Calculated properties

crystal, system, theory, remark, Ru 3d5/2 chemical shift referenced to the substrate's own Ru 3d5/2 line [eV]
bare RuAl(110) surface, "surface Ru atom (bonded to 6 Al and 4 Ru, and to Cl of the adsorbate; 0.1 Å above the adsorbate-free surface's top heavy atom; one of 4 alike) beside reacted Cl2 (split into 2 × Cl (on Al and Ru)), 1.00 nm⁻² coverage", PBEsol ΔSCF on r²SCAN+rVV10 geometries, "its lab check passed, but had no case like this; other products may be lower", 0.00